DFT results

1. amorphous In-Ga-Zn-O (In:Ga:Zn = 2:1:2), O atom (bonded to 1 In and 2 Ga; 3.02 Å from the defect) at an O vacancy (charge +2; the missing O was bonded to 2 In, 1 Ga and 1 Zn; nearest metals Zn at 2.0 Å, Ga at 2.5 Å, In at 2.6 Å, In at 2.7 Å and Ga at 2.8 Å): LAK on r2SCAN geometries (remark: such values missed their lab check; a learned potential made the glass) ¹⁷O quadrupolar coupling constant C_Q 4.98 MHz
2. amorphous Ga-Zn oxide (Ga:Zn = 1:5), O atom (bonded to 1 Ga and 2 Zn; 3.03 Å from the defect) at interstitial H (charge +1; as a hydroxyl; nearest metals Zn at 2.4 Å, Zn at 2.4 Å, Zn at 2.5 Å, Zn at 2.5 Å and Zn at 2.7 Å): r2SCAN (remark: such values missed their lab check; a learned potential made the glass; the sign means little, as η is near 1) ¹⁷O quadrupolar coupling constant C_Q -4.37 MHz, electric field gradient asymmetry parameter 0.93